Simulation summary

Ca1 Ru1 Si1 (space group P4/nmm)
functional: r2SCAN meta-GGA
ΔEf: -0.72 eV per atom

Cu1 O6 Pt1 W1 (space group Pc)
functional: r2SCAN shifted to the HSE06 gap
calculated absorption edge offset above Eg: 0.08 eV
photon energy at which the direct absorption coefficient reaches 10 μm⁻¹: 2.55 eV
α_dir(589 nm): 0.00 per μm
ideal solar cell efficiency for a 0.5 μm thick absorber with direct absorption only: 14.7 %

Al2 Rh13 (space group P-1)
functional: r2SCAN meta-GGA
avg. Bader charge (Rh): -0.31 e
avg. Bader charge (Al): 2.00 e

Co1 Mg1 Y2 (space group P4/mmm)
functional: r2SCAN meta-GGA
wavelength at the reflectance minimum: 610 nm
reflectance at the dip: 48 %

Hf1 Mg1 Pd3 (space group Cm)
functional: r2SCAN meta-GGA
real part ε1 of the complex permittivity for 633 nm light: 5.5
imaginary permittivity ε″ at 633 nm: 17

SrCa2CuF8 (space group P-1)
functional: r2SCAN+U
⟨V_Bader⟩(Sr): 15.7 Å3
⟨V_Bader⟩(Ca): 11.6 Å3
⟨V_Bader⟩(Cu): 10.5 Å3
⟨V_Bader⟩(F): 14.5 Å3

Ba1 Ni1 Si2 (space group R-3m)
functional: r2SCAN meta-GGA
CIE 1976 lightness: 66
a*: 1
CIELAB yellow-blue coordinate b*: -3
C* value in CIELAB color space: 3

Fe1 Ir3 Zn2 (space group Cmmm)
functional: r2SCAN meta-GGA
remark: metallic, and in good metals electrons carry most of the heat
Pugh's ratio B/G: 2.29
longitudinal acoustic velocity: 4.93 km s⁻¹
transverse sound velocity: 2.59 km s⁻¹
Debye-averaged speed of sound: 2.89 km s⁻¹
TD: 362 K
κ_min: 0.99 W/m·K

Co2 Ga8 Ni1 (space group Cmmm)
functional: r2SCAN meta-GGA
Co–Ga nearest-neighbor distance: 2.36 Å
Ni–Ga nearest-neighbor distance: 2.44 Å

BaSrPdAu (space group Amm2)
functional: r2SCAN meta-GGA
avg. Bader charge (Ba): 1.18 e
avg. Bader charge (Sr): 1.33 e
avg. Bader charge (Pd): -1.25 e
avg. Bader charge (Au): -1.27 e

Cl6 Ni1 Tl3 (space group P21/c)
functional: r2SCAN+U+rVV10
magnetic moment: 0.11 μB per atom

Hf1 Ir2 Ni1 (space group P4/mmm)
functional: r2SCAN meta-GGA
N(EF): 0.64 per eV per atom

NbVW14 (space group Cmmm)
functional: r2SCAN meta-GGA
avg. Bader charge (Nb): 0.79 e
avg. Bader charge (V): 0.87 e
avg. Bader charge (W): -0.12 e

Bi1 F5 Sr1 (space group Pbcm)
functional: r2SCAN+SOC
spin splitting of the valence band: 0.00 meV
k-linear spin-splitting coefficient of the valence band: 0.00 eV Å
spin splitting of the conduction band: 0.00 meV
conduction-band spin-splitting constant α: 0.00 eV Å

C8H10Br3NO8Pb (space group P-1)
functional: r2SCAN+rVV10
⟨V_Bader⟩(N): 15.3 Å3
⟨V_Bader⟩(H): 2.2 Å3
⟨V_Bader⟩(Pb): 23.4 Å3
⟨V_Bader⟩(C): 7.9 Å3
⟨V_Bader⟩(O): 16.7 Å3
⟨V_Bader⟩(Br): 32.3 Å3

ThMoB4 (space group Cmmm)
functional: r2SCAN meta-GGA
absorptive part of the interband relative permittivity at 3 eV: 16
absorptive part of the interband relative permittivity at 5 eV: 12

Br6 Cu1 In1 Rb1 (space group P1)
functional: r2SCAN+rVV10
mean atomic volume: 32.3 Å^3/atom

K8 P4 Ti1 (space group Fd-3m)
functional: r2SCAN+rVV10
Ti–P nearest-neighbor distance: 2.47 Å
K–Ti nearest-neighbor distance: 3.22 Å
K–P nearest-neighbor distance: 3.34 Å

Ba1 Mn2 P2 (space group I4/mmm)
functional: r2SCAN meta-GGA
hydrostatic pressure coefficient of the energy gap: -47.4 meV/GPa
calculated band gap volume deformation potential: 2.59 eV
calculated dE_g^dir/d ln V: 2.20 eV
d(log moment)/d(log volume): 0.44
K: 54.6 GPa

Er1 H2 I4 Tm1 (space group P-6m2)
functional: r2SCAN+rVV10 shifted to the HSE06 gap
long-wavelength refractive index: 2.32
optical permittivity ε_opt: 5.37
index of refraction n for 589 nm light: 2.42
optical anisotropy Δn in the long-wavelength limit: 0.025
Δn(589 nm): 0.039
Abbe no.: 18

Ag2 Ca1 Cl6 Cs2 (space group C2/m)
functional: r2SCAN+rVV10
electron effective mass along a direction 9° from [100]: 0.45 m_e
me* along b: 0.46 m_e
effective mass of electrons at an angle of 9° to the normal of the ab plane: 0.60 m_e

Na2UPuTe4 (space group P2/m)
functional: r2SCAN+rVV10
N(EF) with SOC: 0.32 per eV per atom

In1 Ni1 Tb1 (space group P-62m)
functional: r2SCAN meta-GGA
elastic stiffness C11: 125 GPa
elastic stiffness C12: 74.5 GPa
elastic stiffness C13: 86.2 GPa
elastic stiffness C33: 97.5 GPa
elastic stiffness C44: 53.1 GPa

Ir1 Sb2 Y6 (space group P-62m)
functional: r2SCAN+rVV10
Vzz at the Sb nucleus: -2.17 ×10²¹ V/m²
asymmetry parameter η of the Sb EFG tensor: 0.00
absolute value of the nuclear quadrupole coupling constant of antimony: 28.5 MHz
Sb NQR frequency ν_NQR (highest line): 8.54 MHz